Simulation summary

BiSb$_3$Te$_6$, neutral Te vacancy (site 6 of 6) in a sheet, 20-atom supercell, referenced to the pure elements
functional: PBE+D3
remark: doubtful: it includes the strain energy of another functional's geometry
E$_f$: 1.4 eV

WMoSe$_2$Te$_2$ (space group P3m1), neutral Se vacancy (site 3 of 4), 36-atom supercell, referenced to the pure elements
functional: DFT (PBEsol)
remark: doubtful: it includes the strain energy of another functional's geometry
E$_f$: 3.4 eV